Simulation summary

Calculations on TlTmTe$_{2}$ (No. 166) with r²SCAN+rVV10 yield a number of 5p electrons per tellurium atom in filled states of 4.5 and a Te 5p-band center vs. VBM (occupied states) of -2.89 eV.

Calculations on Sc$_{3}$Cu$_{2}$Zn (No. 164) with r2SCAN yield a number of 3d electrons per scandium atom in filled states of 2.0, a centroid of the occupied Sc 3d PDOS (E$_{F}$ = 0) of -1.81 eV, a number of 3d electrons per copper atom in filled states of 9.7, a centroid of the occupied Cu 3d PDOS (E$_{F}$ = 0) of -3.32 eV, a number of 3d electrons per zinc atom in filled states of 9.9 and a centroid of the occupied Zn 3d PDOS (E$_{F}$ = 0) of -7.32 eV.

With r2SCAN, we obtain for Pb$_{2}$As$_{2}$O$_{7}$ (No. 12) a number of 6s electrons per lead atom in filled states of 1.9, a Pb 6s-band center vs. VBM (occupied states) of -5.42 eV, a number of 6p electrons per lead atom in filled states of 0.8, a Pb 6p-band center vs. VBM (occupied states) of -3.84 eV, a number of 4s electrons per arsenic atom in filled states of 0.5 and an As 4s-band center vs. VBM (occupied states) of -9.31 eV.

With r2SCAN, we obtain for Ca5Al5Sn (P-6m2) a number of 3p electrons per aluminum atom in filled states of 2.7, a centroid of the occupied Al 3p PDOS (E$_{F}$ = 0) of -2.54 eV, a number of 5s electrons per tin atom in filled states of 1.7, a centroid of the occupied Sn 5s PDOS (E$_{F}$ = 0) of -6.94 eV, a number of 5p electrons per tin atom in filled states of 4.1 and a centroid of the occupied Sn 5p PDOS (E$_{F}$ = 0) of -1.46 eV.

With r2SCAN, we obtain for ScRuPtIn (No. 216) a number of 3d electrons per scandium atom in filled states of 1.8, a centroid of the occupied Sc 3d PDOS (E$_{F}$ = 0) of -2.84 eV, a number of 4d electrons per ruthenium atom in filled states of 7.6, a centroid of the occupied Ru 4d PDOS (E$_{F}$ = 0) of -2.06 eV, a number of 5d electrons per platinum atom in filled states of 8.9 and a centroid of the occupied Pt 5d PDOS (E$_{F}$ = 0) of -4.10 eV.

With r2SCAN, we obtain for SrLaNi2 (Amm2) a number of 5d electrons per lanthanum atom in filled states of 2.5, a centroid of the occupied La 5d PDOS (E$_{F}$ = 0) of -1.99 eV, a number of 4f electrons per lanthanum atom in filled states of 0.2, a centroid of the occupied La 4f PDOS (E$_{F}$ = 0) of -1.60 eV, a number of 3d electrons per nickel atom in filled states of 9.0 and a centroid of the occupied Ni 3d PDOS (E$_{F}$ = 0) of -1.70 eV.

With r2SCAN, we obtain for Gd2TiMoO8 (I-4) a number of 5d electrons per gadolinium atom in filled states of 1.1, a Gd 5d-band center vs. VBM (occupied states) of -2.88 eV, a number of 4f electrons per gadolinium atom in filled states of 7.1, a Gd 4f-band center vs. VBM (occupied states) of -2.28 eV, a number of 3d electrons per titanium atom in filled states of 2.0 and a Ti 3d-band center vs. VBM (occupied states) of -2.13 eV.

With r²SCAN+rVV10, we obtain for CsHI$_{3}$ (No. 2) a number of 5p electrons per cesium atom in filled states of 6.0, a Cs 5p-band center vs. VBM (occupied states) of -7.44 eV, a number of 1s electrons per hydrogen atom in filled states of 0.7, a H 1s-band center vs. VBM (occupied states) of -4.67 eV, a number of 5p electrons per iodine atom in filled states of 5.3 and an I 5p-band center vs. VBM (occupied states) of -1.34 eV.

Calculations on ZrAu6Zn5 (Cmmm) with r2SCAN yield a number of 4d electrons per zirconium atom in filled states of 3.4, a centroid of the occupied Zr 4d PDOS (E$_{F}$ = 0) of -2.93 eV, a number of 5d electrons per gold atom in filled states of 9.7, a centroid of the occupied Au 5d PDOS (E$_{F}$ = 0) of -5.19 eV, a number of 3d electrons per zinc atom in filled states of 10 and a centroid of the occupied Zn 3d PDOS (E$_{F}$ = 0) of -7.90 eV.

Calculations on BaMg$_{2}$AgGe (No. 107) with r2SCAN yield a number of 4p electrons per germanium atom in filled states of 4.3 and a centroid of the occupied Ge 4p PDOS (E$_{F}$ = 0) of -1.78 eV.

With r²SCAN+rVV10, we obtain for Ag$_{2}$CuGeTe$_{4}$ (No. 82) a number of 4p electrons per germanium atom in filled states of 2.4, a number of 5s electrons per tellurium atom in filled states of 1.8, a centroid of the occupied Te 5s PDOS (E$_{F}$ = 0) of -11.31 eV, a number of 5p electrons per tellurium atom in filled states of 4.5 and a centroid of the occupied Te 5p PDOS (E$_{F}$ = 0) of -2.77 eV.

Calculations on CaAg2RuF8 (P2/m) with r2SCAN yield a number of 4d electrons per silver atom in filled states of 9.9, an Ag 4d-band center vs. VBM (occupied states) of -1.10 eV, a number of 4d electrons per ruthenium atom in filled states of 5.6, a Ru 4d-band center vs. VBM (occupied states) of -3.65 eV, a number of 2p electrons per fluorine atom in filled states of 5.6 and a F 2p-band center vs. VBM (occupied states) of -4.47 eV.

With r²SCAN+rVV10, we obtain for Sr2YGaTe5 (Cmc21) a number of 4d electrons per yttrium atom in filled states of 1.8, a number of 4s electrons per gallium atom in filled states of 1.2, a Ga 4s-band center vs. VBM (occupied states) of -6.92 eV, a number of 4p electrons per gallium atom in filled states of 1.9, a number of 5s electrons per tellurium atom in filled states of 1.8 and a Te 5s-band center vs. VBM (occupied states) of -10.41 eV.

With r²SCAN+rVV10, we obtain for C12H11CdN5O6 (P-1) a number of 4d electrons per cadmium atom in filled states of 10, a Cd 4d-band center vs. VBM (occupied states) of -6.47 eV, a number of 2p electrons per carbon atom in filled states of 2.8, a C 2p-band center vs. VBM (occupied states) of -4.87 eV, a number of 2p electrons per oxygen atom in filled states of 4.5 and an O 2p-band center vs. VBM (occupied states) of -3.13 eV.

Calculations on BaZnAlGe$_{2}$ (No. 119) with r2SCAN yield a number of 5p electrons per barium atom in filled states of 6.0, a centroid of the occupied Ba 5p PDOS (E$_{F}$ = 0) of -13.75 eV, a number of 3d electrons per zinc atom in filled states of 10, a centroid of the occupied Zn 3d PDOS (E$_{F}$ = 0) of -7.48 eV, a number of 3p electrons per aluminum atom in filled states of 2.2 and a centroid of the occupied Al 3p PDOS (E$_{F}$ = 0) of -4.57 eV.

Calculations on Sc$_{3}$Mn$_{4}$Ge$_{4}$ (No. 71) with r2SCAN yield a number of 3d electrons per scandium atom in filled states of 1.9, a centroid of the occupied Sc 3d PDOS (E$_{F}$ = 0) of -1.99 eV, a number of 3d electrons per manganese atom in filled states of 5.7, a centroid of the occupied Mn 3d PDOS (E$_{F}$ = 0) of -2.97 eV, a number of 4s electrons per germanium atom in filled states of 1.4 and a centroid of the occupied Ge 4s PDOS (E$_{F}$ = 0) of -9.23 eV.

With r²SCAN+U, we obtain for Fe3Am(BO3)4 (C2) a number of 2p electrons per boron atom in filled states of 1.0, a B 2p-band center vs. VBM (occupied states) of -5.93 eV, a number of 2p electrons per oxygen atom in filled states of 5.0 and an O 2p-band center vs. VBM (occupied states) of -4.32 eV.

Calculations on RuAl$_{3}$ (No. 63) with r2SCAN yield a number of 4d electrons per ruthenium atom in filled states of 7.7, a centroid of the occupied Ru 4d PDOS (E$_{F}$ = 0) of -2.63 eV, a number of 3p electrons per aluminum atom in filled states of 2.0 and a centroid of the occupied Al 3p PDOS (E$_{F}$ = 0) of -3.98 eV.

With r²SCAN+U, we obtain for ordered spinel Li$_{2}$NiGe$_{3}$O$_{8}$ a number of 2p electrons per oxygen atom in filled states of 5.1 and an O 2p-band center vs. VBM (occupied states) of -3.03 eV.

Calculations on Fe$_{3}$Co$_{3}$Ni$_{2}$ (No. 71) with r2SCAN yield a number of 3d electrons per iron atom in filled states of 6.6, a centroid of the occupied Fe 3d PDOS (E$_{F}$ = 0) of -3.39 eV, a number of 3d electrons per cobalt atom in filled states of 7.8, a centroid of the occupied Co 3d PDOS (E$_{F}$ = 0) of -2.79 eV, a number of 3d electrons per nickel atom in filled states of 8.8 and a centroid of the occupied Ni 3d PDOS (E$_{F}$ = 0) of -2.27 eV.

With r2SCAN, we obtain for Ba$_{2}$Pt$_{3}$O$_{8}$ (No. 12) a number of 5p electrons per barium atom in filled states of 5.9, a Ba 5p-band center vs. VBM (occupied states) of -11.86 eV, a number of 5d electrons per platinum atom in filled states of 7.6, a Pt 5d-band center vs. VBM (occupied states) of -4.22 eV, a number of 2p electrons per oxygen atom in filled states of 5.0 and an O 2p-band center vs. VBM (occupied states) of -4.06 eV.

With r²SCAN+U, we obtain for MnTeO$_{4}$ (No. 65) a number of 2p electrons per oxygen atom in filled states of 5.0 and a centroid of the occupied O 2p PDOS (E$_{F}$ = 0) of -4.77 eV.

With r²SCAN+rVV10, we obtain for LiPb$_{2}$InI$_{6}$ (No. 146) a number of 5p electrons per iodine atom in filled states of 5.3 and an I 5p-band center vs. VBM (occupied states) of -2.20 eV.

Calculations on KCmCl$_{4}$ (No. 2) with r²SCAN+rVV10 yield a number of 3p electrons per potassium atom in filled states of 6.0, a K 3p-band center vs. VBM (occupied states) of -11.16 eV, a Cm 6d electron count per atom (filled states) of 1.7, a Cm 5f electron count per atom (filled states) of 7.1, an ε_5f − E$_{VBM}$ (Cm, occupied states) of -1.12 eV and a number of 3p electrons per chlorine atom in filled states of 5.5.